## tetragonal PtSr4BO3N (space group P4/nmm)
r2SCAN+rVV10 results
volume: 16.2 A^3/atom

## trigonal In2Nb4C3 (space group P-3m1)
r2SCAN+rVV10 results
volume: 14.5 A^3/atom

## orthorhombic Sc3Bi2SbO12 (space group Cmmm)
r2SCAN+rVV10 results
volume: 12.4 A^3/atom

## Tl3CuBr6 (space group P21/c)
r2SCAN+U+rVV10 results
volume: 29.3 A^3/atom